Calculated properties

antiperovskite Ti3InC in Pm-3m, keeping the Ti3AlC lattice | r²SCAN | lowest optical phonon at the zone centre (negative if imaginary): 181.8 cm⁻¹ | electron-phonon coupling constant λ: 0.287 | electrons' mean free path at 300 K: 4.147 nm
LaRhGe3 in I4mm | r²SCAN | formation energy: -0.80 eV/atom